## pristine (001) facet of C54-type TiSi₂, surface Ti atom (bonded to H and 8 Si; level with the adsorbate-free surface's top heavy atom) beside intact adsorbed SiHMe3, coverage 0.64 × 10¹⁴ cm⁻²
PBEsol ΔSCF on r2SCAN+rVV10 geometries results
remark: its lab check passed, but had no case like this; the thin slab distorts; the surface is metastable, as it has a lower form; at best metastable, as a reacted form is lower
ΔE_B(Ti 2p3/2) relative to the substrate line: 0.40 eV

## TiN(111) with a mixed O/OH termination (O:OH = 2:1) filling all sites of the next N layer, surface Ti atom (bonded to 3 O, and to 2 O of the adsorbate; 0.8 Å above the adsorbate-free surface's top heavy atom) beside reacted O3 (split into O (on Ti) and O2 (on Ti)), coverage 1.08 × 10¹⁴ cm⁻²
r2SCAN ΔSCF on r2SCAN+rVV10 geometries results
remark: its lab check passed, but had no case like this; an idealized termination; other products may be lower
ΔE_B(Ti 2p3/2) relative to the substrate line: 1.38 eV
initial-state contribution to the Ti 2p3/2 core-level shift relative to the substrate peak: 0.53 eV
Ti 2p3/2 XPS shift due to final-state effects, measured from the substrate's own peak: 0.85 eV